DFT results

formula; case; functional; remark; differential reaction energy per molecule from 2.04 to 2.56 molecules/nm² (negative = favorable) [eV]; differential reaction energy per molecule from 2.56 to 3.41 molecules/nm² (negative = favorable) [eV]
OH-terminated α-Al2O3(0001) with a bridging OH density of 15.3 nm⁻²; ordered monolayer of the aminosilane C15H36N2Si (O-H* + R-SiMe2(NMe2) → O-SiMe2R* + HNMe2, R = 11-aminoundecyl); BEEF-vdW on rev-vdW-DF2 geometries; "not checked against measurements; a small difference, which magnifies errors"; -0.6; 3.5